{"formula": "α-cristobalite SiO2(101) with 4.9 Q³ silanols per nm²", "case": "methoxo(methyl)bis(methylcyclopentadienyl)hafnium adsorbed, simulation cell cross-section 1.63 nm²", "xc": "r2SCAN+rVV10", "closest O···H contact, O of the molecule to H of the surface [Å]": 1.59, "maximum adsorption-induced Hf–O bond stretching in the molecule [%]": 4, "Bader net charge of the adsorbate [e]": 0.07}